Simulation summary

compound & space group & method & remark & result \\
\hline
CrCoIrAl & No. 216 & DFT (r2SCAN) & - & elastic constant (C11) 292 GPa; elastic constant (C12) 195 GPa; elastic constant (C44) 167 GPa \\
Y$_{2}$In$_{5}$Ge & No. 47 & DFT (r2SCAN) & - & elastic constant (C11) 103 GPa; elastic constant (C12) 49.7 GPa; elastic constant (C13) 43.5 GPa; elastic constant (C22) 83.7 GPa; elastic constant (C23) 45.7 GPa; elastic constant (C33) 101 GPa \\
Eu$_{2}$(CN$_{2}$)Cl$_{2}$ & No. 12 & DFT (r2SCAN) & - & elastic constant (C46) 2.6 GPa \\
Ba2PtO3 & Immm & DFT (r2SCAN) & - & elastic constant (C11) 132 GPa; elastic constant (C12) 53.5 GPa; elastic constant (C13) 67.6 GPa; elastic constant (C22) 275 GPa; elastic constant (C23) 43.9 GPa; elastic constant (C33) 200 GPa \\
NaPO3 & P-1 & DFT (r2SCAN) & - & elastic constant (C11) 153 GPa; elastic constant (C12) 25.8 GPa; elastic constant (C13) 26.4 GPa; elastic constant (C22) 90.2 GPa; elastic constant (C23) 26.6 GPa; elastic constant (C33) 68.6 GPa \\
La2Pd4Pt2Ge & I4/mmm & DFT (r2SCAN) & elastically unstable & elastic constant (C11) 130 GPa; elastic constant (C12) 156 GPa; elastic constant (C13) 102 GPa; elastic constant (C33) 192 GPa; elastic constant (C44) -19.8 GPa; elastic constant (C66) 40.4 GPa \\
Sc$_{3}$CoCu$_{2}$ & No. 65 & DFT (r2SCAN) & - & elastic constant (C44) 50.5 GPa; elastic constant (C55) 51.5 GPa; elastic constant (C66) 25.4 GPa \\
Hf$_{5}$B$_{6}$ & No. 65 & DFT (r2SCAN) & - & elastic constant (C44) 203 GPa; elastic constant (C55) 221 GPa; elastic constant (C66) 204 GPa \\
C$_{8}$H$_{8}$N$_{2}$O$_{3}$ & No. 2 & r2SCAN+rVV10 & - & elastic constant (C45) -2.1 GPa; elastic constant (C46) -0.2 GPa; elastic constant (C56) -1.4 GPa \\
TiV2Ga & Ama2 & DFT (r2SCAN) & - & elastic constant (C11) 258 GPa; elastic constant (C12) 75.8 GPa; elastic constant (C13) 74.2 GPa; elastic constant (C22) 216 GPa; elastic constant (C23) 79.8 GPa; elastic constant (C33) 199 GPa \\
La$_{4}$Ti$_{3}$O$_{12}$ & No. 2 & DFT (r2SCAN) & - & elastic constant (C11) 238 GPa; elastic constant (C12) 89.0 GPa; elastic constant (C13) 98.6 GPa; elastic constant (C22) 166 GPa; elastic constant (C23) 83.9 GPa; elastic constant (C33) 248 GPa \\
Y$_{2}$ScIr$_{2}$ & No. 12 & DFT (r2SCAN) & - & elastic constant (C46) -2.1 GPa \\
Y6PtAs2Se3 & C2/m & DFT (r2SCAN) & - & elastic constant (C11) 152 GPa; elastic constant (C12) 31.6 GPa; elastic constant (C13) 35.0 GPa; elastic constant (C22) 140 GPa; elastic constant (C23) 66.3 GPa; elastic constant (C33) 131 GPa \\
InHf$_{4}$S$_{8}$ & No. 166 & r2SCAN+rVV10 & - & elastic constant (C11) 121 GPa; elastic constant (C12) 22.0 GPa; elastic constant (C13) 2.8 GPa; elastic constant (C33) 21.3 GPa; elastic constant (C44) 10.5 GPa; elastic constant (C14) -3.9 GPa \\
Ca$_{5}$Zn$_{4}$ & No. 12 & DFT (r2SCAN) & - & elastic constant (C46) 3.4 GPa \\
Y$_{2}$RuIrZn & No. 44 & DFT (r2SCAN) & - & elastic constant (C44) 24.2 GPa; elastic constant (C55) 42.0 GPa; elastic constant (C66) 49.7 GPa \\